| Compound | Space group | Method | Result |
|---|---|---|---|
| La3ScO | Pm-3m, No. 221 | r2SCAN+rVV10 | 5d orbital population per La atom (occupied states) 2.2; lanthanum 5d band centre (filled states only, Fermi level at zero) -1.14 eV; 4f orbital population per La atom (occupied states) 0.1; lanthanum 4f band centre (filled states only, Fermi level at zero) -1.85 eV; 3d orbital population per Sc atom (occupied states) 1.5; scandium 3d band centre (filled states only, Fermi level at zero) -0.61 eV |
| C12H8CdI2N4O | P21 | r2SCAN+rVV10 | 2p orbital population per N atom (occupied states) 3.4; VBM-referenced center of mass of the occupied N 2p partial DOS -4.61 eV; 1s orbital population per H atom (occupied states) 0.7; VBM-referenced center of mass of the occupied H 1s partial DOS -6.25 eV; 5p orbital population per I atom (occupied states) 5.7; VBM-referenced center of mass of the occupied I 5p partial DOS -0.47 eV |
| LaMg2Zn2In2 | R-3m | DFT (r2SCAN) | 5d orbital population per La atom (occupied states) 2.6; lanthanum 5d band centre (filled states only, Fermi level at zero) -1.92 eV; 4f orbital population per La atom (occupied states) 0.1; lanthanum 4f band centre (filled states only, Fermi level at zero) -1.32 eV; 3d orbital population per Zn atom (occupied states) 10; zinc 3d band centre (filled states only, Fermi level at zero) -7.52 eV |
| Li2ScIrO6 | P2_1/c, No. 14 | DFT (r2SCAN) | 3d orbital population per Sc atom (occupied states) 1.2; scandium 3d band centre (filled states only, Fermi level at zero) -3.34 eV; 5d orbital population per Ir atom (occupied states) 5.8; iridium 5d band centre (filled states only, Fermi level at zero) -5.75 eV; 2p orbital population per O atom (occupied states) 4.9; oxygen 2p band centre (filled states only, Fermi level at zero) -2.99 eV |
| Y2Ga3Sn3 | Pmmm, No. 47 | DFT (r2SCAN) | 5s orbital population per Sn atom (occupied states) 1.4; tin 5s band centre (filled states only, Fermi level at zero) -7.33 eV; 5p orbital population per Sn atom (occupied states) 2.5; tin 5p band centre (filled states only, Fermi level at zero) -3.22 eV |
| Pd7GaP2 | I4/mmm, No. 139 | DFT (r2SCAN) | 3p orbital population per P atom (occupied states) 3.5; phosphorus 3p band centre (filled states only, Fermi level at zero) -5.47 eV |
| La3Ni8Cu | R3m | DFT (r2SCAN) | 5d orbital population per La atom (occupied states) 2.7; lanthanum 5d band centre (filled states only, Fermi level at zero) -2.82 eV; 4f orbital population per La atom (occupied states) 0.3; lanthanum 4f band centre (filled states only, Fermi level at zero) -1.86 eV; 3d orbital population per Ni atom (occupied states) 8.9; nickel 3d band centre (filled states only, Fermi level at zero) -1.77 eV |
| CsRb3Cu2As2 | Pm | r2SCAN+rVV10 | 4s orbital population per As atom (occupied states) 1.7; VBM-referenced center of mass of the occupied As 4s partial DOS -9.83 eV; 4p orbital population per As atom (occupied states) 4.6; VBM-referenced center of mass of the occupied As 4p partial DOS -1.60 eV |